First-principles data

formula & symmetry & case & theory & remark & result \\
\hline
gas-phase reaction Ru(C4H6)(CO)3 → Ru(C4H6)(CO)2 + CO & - & C4H6: butadiene & PBE0-D3(BJ) & this method missed its lab check & BDE at 298 K 178.6 kJ mol⁻¹; reaction entropy ΔS_r (298 K, 1 bar) 163 J/(mol K) \\
monoclinic ZrO2 & P21/c & Mg on Zr's site next to a vacancy of O, charge 0, on the O site with 3 Zr at 2.05 to 2.16 Å & DFT (r2SCAN) & such values missed their lab check & initial-state O 1s BE shift vs. pristine bulk (one atom at 2.0 Å from the defect center, lower-valued of 2 distinct environments there) -0.28 eV; initial-state O 1s core-level shift (CLS, binding-energy scale) from pristine bulk for one atom in the shell 2.0 Å from the defect center, higher in value of the shell's 2 site classes 0.00 eV; initial-state O 1s core-level binding energy shift relative to the pristine crystal for an atom 2.1 Å from the defect center -0.47 eV; initial-state O 1s core-level binding energy shift relative to the pristine crystal for an atom 2.6 Å from the defect center -0.54 eV; initial-state O 1s core-level binding energy shift relative to the pristine crystal for an atom 2.7 Å from the defect center -0.42 eV; initial-state O 1s BE shift vs. pristine bulk (one atom at 3.2 Å from the defect center, lower-valued of 2 distinct environments there) -0.28 eV \\
O at the Σ13 (431)[-111] symmetric tilt grain boundary in bcc Mo & - & interstitial, 3.95 solute atoms per nm² & PBEsol + Landauer transport & the same calculation in r2SCAN missed its lab check on pure metals' clean boundaries; may not be converged & excess specific resistance relative to the clean boundary 0.118 fΩ m²; area-normalized resistance 0.889 fΩ m²; mean electron reflectance 52.1 %; G/A (Landauer) 0.5864 ×10¹⁵ S/m² \\
fully strained (unrelaxed in-plane) epitaxial Ta layer on Pt(110) & - & 1 monolayer & r2SCAN+rVV10 & the program warned about an electronic state; the slab's magnetism may be an artefact & work function Φ 3.92 eV; minimum first-layer–substrate Pt distance 2.62 angstrom; net Bader charge per atom of the first layer 1.12 e; layer-resolved Hirshfeld spin moment per atom of the top layer, absolute value 0.69 Bohr magnetons; d-band center of the topmost atomic layer (E_F = 0) 0.24 eV \\